Simulation summary

- near-interface O vacancy at Al2O3 on cation-terminated In0.5Ga0.5As(001), 0.1 Å into the In0.5Ga0.5As from interface 1, the upper cation-terminated (001) face of In0.5Ga0.5As against Al2O3, total charge +1, reaction: H in the O vacancy → the vacancy + H on a nearby anion: r2SCAN meta-GGA (remark: one path at one site in one model; not checked against measurements) forward activation energy 1.45 eV, barrier height for the reverse reaction 1.51 eV, energy of reaction (final minus initial state) -0.06 eV
- ordinary near-interfacial Si–Si bond in a SiO2-on-Si0.5Ge0.5(001) stack (Si0.5Ge0.5 strained to a_∥ = a_Si), 1.6 Å into the Si0.5Ge0.5 from interface 1, total charge +1, reaction: Si-H-Si → Si-Si + H on a nearby anion: HISS (remark: one path at one site in one model; not checked against measurements) forward activation energy 1.77 eV
- an O vacancy near the interface of amorphous Al2O3 on amorphous InGaZn4O7, 0.7 Å into the amorphous Al2O3 from interface 1, total charge +2, reaction: H in the O vacancy + H on a nearby anion → the vacancy + H2: HSE06 hybrid DFT (remark: one path at one site in one model; the H2 is bound to the site; the reactants have a lower arrangement; not checked against measurements) forward activation energy 0.02 eV, energy of reaction (final minus initial state) -0.56 eV
- two-Si-backed N dangling-bond trap near the Si4O5N2-on-Si(001) interface, 4.6 Å into the amorphous Si4O5N2 from interface 2, total charge 0, reaction: N-H + H′2 → N-H′ + HH′: HSE06 hybrid DFT (remark: one path at one site in one model; the reactants have a lower arrangement; not checked against measurements) forward activation energy 3.13 eV, energy of reaction (final minus initial state) 0.00 eV